trigonal HgZnSSe (space group P3m1, trigonal); r²SCAN; volume: 24 Å³ per atom
Y3Sc3InN7 (space group R3m), -1.5% biaxial strain in the (0001) plane; r²SCAN; computed smallest direct gap: 1.184 eV